{"compound": "amorphous Ga2O3", "system": "reaction Ga-O + H2O → Ga-OH + H-O of one molecule with one Ga-O bond, at one 1.82 Å bond picked as typical, with the attacked Ga bonded to 4 O, and the leaving O to 3 Ga at angles of 119° and 133° to the bond, in the product", "method": "r2SCAN+rVV10", "remark": "a learned potential made the glass; other bonds change too; the attacked bond doesn't fully break", "interatomic distance from the attacked Ga center to the leaving-group O [Å]": 1.96, "distance between the attacked Ga and the O of the molecule [Å]": 1.94, "O–H distance (O from the molecule, H the transferred atom) [Å]": 3.62, "O···H distance (leaving atom to transferred atom) [Å]": 0.99}